Simulation summary

- Sc3Pd2In4 (#143), Hf substituting for Sc (Hf_{Sc}), substitution level 1/9: PET-OMat-S (machine-learned potential) substitution energy 0.80 eV
- CdHg2Zn5S8 (#156), Se substituting for S (Se_{S}) (site 5 of 8), substitution level 1/24: DFT-HSE06 (remark: doubtful: it includes the strain energy of another functional's geometry) substitution energy 0.15 eV
- Mn3N2 (#123), Ge substituting for Mn (Ge_{Mn}) (5-fold site), substitution level 1/24: DFT-PBEsol (remark: doubtful: this method may have relaxed the cell to another structure than the given one) substitution energy 2.43 eV
- SnGe5SeTe5 (#1), Sb substituting for Sn (Sb_{Sn}), substitution level 1/4: PET-MAD-S 1.6 (machine-learned potential) substitution energy 0.77 eV
- CaNb6Sn6 (#191), Pb substituting for Sn (Pb_{Sn}) (site 2 of 3), substitution level 1/18: r²SCAN+rVV10 substitution energy 0.52 eV
- Pd5InSe (#123), S substituting for Se (S_{Se}), substitution level 1/4: DFT-r2SCAN substitution energy -0.05 eV
- MoN (#159), As substituting for Mo (As_{Mo}) (site 1 of 2), substitution level 1/24: DFT-PBEsol substitution energy 4.43 eV
- orthorhombic RuB2, C substituting for B (C_{B}), substitution level 1/16: DFT-r2SCAN substitution energy 1.97 eV
- TiO2-II (Pbcn), Co substituting for Ti, 1 in 8: r²SCAN+rVV10 substitution energy 8.03 eV
- Ga2SSeTe (#9), Br substituting for Se (Br_{Se}), substitution level 1/6: MACE-MPA-0 (machine-learned potential) substitution energy -0.10 eV
- Ta2Rh5Ni (Pbam), Fe substituting for Ni, 1 in 4: DFT-r2SCAN substitution energy 0.32 eV
- IrB (P63/mmc), Al substituting for B, 1 in 16: DFT-r2SCAN substitution energy 0.72 eV
- CoPd3Si4 (Pm), Au substituting for Co, 1 in 4: r²SCAN+rVV10 substitution energy 1.37 eV
- Ga2Al2P3Sb (#6), Se substituting for Sb (Se_{Sb}), substitution level 1/4: DFT-r2SCAN substitution energy -0.17 eV
- cubic Laves phase NbCr2, Ir substituting for Cr (Ir_{Cr}), substitution level 1/16: vdW-DF-cx (remark: doubtful: it includes the strain energy of another functional's geometry) substitution energy -0.83 eV
- Sc4Ru2NiGa (#166), Y substituting for Sc (Y_{Sc}) (next to 3 Ga, 1 Ni, 4 Ru and 6 Sc), substitution level 1/16: DFT-r2SCAN substitution energy 0.70 eV
- Sc8As4S3 (#12), Ti substituting for Sc (Ti_{Sc}) (next to 2 As and 3 S), substitution level 1/16: DFT-r2SCAN substitution energy 1.46 eV
- In7P6Sb (Cm), Pb substituting for In (site 5 of 7), 1 in 21: SevenNet-0 (machine-learned potential) substitution energy 0.68 eV
- Mg3Cu2Zn2P4 (#164), Al substituting for Zn (Al_{Zn}), substitution level 1/8: r²SCAN+SOC (remark: doubtful: it includes the strain energy of another functional's geometry) substitution energy 0.42 eV
- ScFe2CP (#63), Ti substituting for Sc (Ti_{Sc}), substitution level 1/6: DFT-HSE06 (remark: doubtful: it includes the strain energy of another functional's geometry) substitution energy 0.82 eV
- Fe2B (#140), Cu substituting for Fe (Cu_{Fe}), substitution level 1/16: DFT-r2SCAN (remark: doubtful) substitution energy 0.87 eV
- SrSnO3 (#20), F substituting for O (F_{O}) (site 1 of 4), substitution level 1/24: DFT-r2SCAN substitution energy 0.60 eV
- antiperovskite Ca3SnO, Se substituting for O (Se_{O}), substitution level 1/7: DFT (LDA) (remark: doubtful: it includes the strain energy of another functional's geometry) substitution energy 4.58 eV
- CaNbRh (#129), Ba substituting for Ca (Ba_{Ca}), substitution level 1/8: DFT-r2SCAN substitution energy 0.81 eV
- In6AlP7 (#5), Ga substituting for In (Ga_{In}) (site 3 of 3), substitution level 1/12: DFT-r2SCAN substitution energy -0.17 eV
- ZrTa5Al2C4 (#164), Ti substituting for Ta (Ti_{Ta}) (site 3 of 3), substitution level 1/20: DFT-HSE06 substitution energy -0.68 eV
- Cd3Zn4S3Te4 (#160), Se substituting for S (Se_{S}) (site 2 of 3), substitution level 1/9: DFT-r2SCAN substitution energy 0.09 eV
- Ga4NP3 (#25), Te substituting for P (Te_{P}) (site 2 of 2), substitution level 1/12: DFT-r2SCAN substitution energy 1.16 eV
- Cu2CdSnS4 (Pmn21), Zn substituting for Cd, 1 in 4: SevenNet-l3i5 (machine-learned potential) substitution energy -0.28 eV
- Ag3NO3Se (#161), Bi substituting for Ag (Bi_{Ag}), substitution level 1/12: TM (remark: doubtful: it includes the strain energy of another functional's geometry) substitution energy 0.26 eV
- SrCuAl2 (#166), Zr substituting for Sr (Zr_{Sr}), substitution level 1/8: MACE-MPA-0 (machine-learned potential) substitution energy 0.92 eV
- IrRhCoCu (P3m1), Ni substituting for Co, 1 in 9: BEEF-vdW (remark: doubtful: it includes the strain energy of another functional's geometry) substitution energy 0.12 eV